Calculated properties

compound & space group & functional & result \\
\hline
Ca2Mn2O7 & P-1 & r2SCAN+U & elastic stiffness C11 189 GPa; elastic stiffness C12 55.4 GPa; elastic stiffness C13 56.1 GPa; elastic stiffness C22 167 GPa; elastic stiffness C23 39.5 GPa; elastic stiffness C33 131 GPa \\
Sr5Ag2Zn & I4/mcm, No. 140 & DFT (r2SCAN) & E_f -0.19 eV/atom \\
SrLaMnO4 & I4mm, No. 107 & r2SCAN+U & Im ε_inter at ħω = 0.5 eV 1.3; Im ε_inter at ħω = 0.75 eV 2.3; Im ε_inter at ħω = 1 eV 2.5; Im ε_inter at ħω = 1.25 eV 2.3; Im ε_inter at ħω = 1.5 eV 2.1; Im ε_inter at ħω = 2 eV 3.6 \\
Ba3Ag2Zn & P4/mmm, No. 123 & DFT (r2SCAN) & electric field gradient Vzz at Ag -1.39 ×10²¹ V/m²; EFG asymmetry parameter η at the Ag site 0.00; electric field gradient Vzz at Zn 0.89 ×10²¹ V/m²; EFG asymmetry parameter η at the Zn site 0.00; magnitude of the Zn quadrupole coupling constant 2.63 MHz; highest Zn NQR frequency 0.790 MHz \\